Calculated properties

[r2SCAN] BiLaNi2Sb(100) surface (space group P4/nmm), slab thickness = 6.8 Å: workfunction = 3.93 eV
[HSEsol] Mg2In7 (space group P-31m), (10-10) surface, 10.3 Å film: workfunction = 3.71 eV
[r²SCAN+SOC] BaPdSi3(100) surface (space group I4mm), slab thickness = 4.4 Å: workfunction = 3.42 eV
[HISS] BaGa4Pt2Rh(10-10) surface (space group R-3m), slab thickness = 4.9 Å: workfunction = 4.05 eV
[r2SCAN] CuGaY4Zn2(11-20) surface (space group R-3m), slab thickness = 7.4 Å: workfunction = 3.65 eV
[r2SCAN] Ti8Ta (space group I4/mmm), (110) surface, 12.2 Å film: workfunction = 4.13 eV
[r²SCAN+SOC] Al3PtRu4Ti2(11-20) surface (space group R3m), slab thickness = 6.4 Å: workfunction = 4.67 eV
[r²SCAN+SOC] Au5LaY4(110) surface (space group P4/mmm), slab thickness = 10.0 Å: workfunction = 3.22 eV
[HSE06] CaGe2MnPd(100) surface (space group I-4m2), slab thickness = 8.3 Å: workfunction = 3.97 eV
[PBEsol] CrMo3Nb4(110) surface (space group P4/mmm), slab thickness = 9.0 Å: workfunction = 4.53 eV
[r²SCAN+D3(BJ)] Au3CuIn2Sn6(10-10) surface (space group P-3m1), slab thickness = 11.4 Å: workfunction = 4.27 eV
[PBEsol] AlGdPd, slab cut parallel to the (10-10) plane, thickness ≈ 12 Å, Lu substituted for the outermost Gd: workfunction = 3.36 eV
[r²SCAN+rVV10] Co2Cu3Ti3(10-10) surface (space group P-62m), slab thickness = 5.6 Å: workfunction = 4.05 eV
[HSE06] CoPtW2(100) surface (space group I4/mmm), slab thickness = 5.6 Å: workfunction = 4.53 eV
[GAM] RuPt8 (space group I4/mmm), (110) surface, 5.9 Å film: workfunction = 5.36 eV
[PBEsol] AsBaPt3(100) surface (space group Cmcm), slab thickness = 12.7 Å: workfunction = 3.90 eV